First-principles data

RhPd12Pt3 (space group P4/mmm); DFT-r2SCAN; theoretical electronic band gap Eg with SOC included 0.00 eV
Sn2InGeTe4 (space group P2/m); r2SCAN+rVV10; theoretical electronic band gap Eg with SOC included 0.00 eV
BiAs (space group Fm-3m); DFT-HSE06; theoretical electronic band gap Eg with SOC included 0.12 eV
Sn2Sc6O (space group Fm-3m); DFT-r2SCAN; theoretical electronic band gap Eg with SOC included 0.00 eV
AuAgNa2Te2 (space group P-6m2); DFT-HSE06; theoretical electronic band gap Eg with SOC included 0.00 eV
Al3Au3Ca (space group P21/m); DFT-r2SCAN; theoretical electronic band gap Eg with SOC included 0.00 eV
Al2Rh2Mn2TaTi (space group P-4m2); DFT-r2SCAN; theoretical electronic band gap Eg with SOC included 0.00 eV
RhIrGe4 (space group C2/c); DFT-r2SCAN; theoretical electronic band gap Eg with SOC included 0.00 eV
SnNiBa (space group Pnma); DFT-r2SCAN; theoretical electronic band gap Eg with SOC included 0.00 eV
Pd2Ni2ZrHf2As4 (space group Pm); DFT-r2SCAN; theoretical electronic band gap Eg with SOC included 0.00 eV
SnAgZr (space group P63mc); DFT-r2SCAN; theoretical electronic band gap Eg with SOC included 0.00 eV
Zr2N2Te (space group P63/mmc); DFT-HSE06; theoretical electronic band gap Eg with SOC included 0.00 eV